Computed values

We ran r2SCAN on Ge (Fd-3m) with V on 1.56% of the Ge sites (6.8×10²⁰ cm⁻³) (periodic array of neutral dopants, at the undoped r2SCAN lattice, no spin-orbit coupling, conduction band edge taken at L) (remark: not checked against measurements) and found that its percentage contribution of vanadium to the conduction band minimum (CBM) is 0.3 % and its CBM exchange splitting ΔE_ex (minority − majority) is 0.007 eV.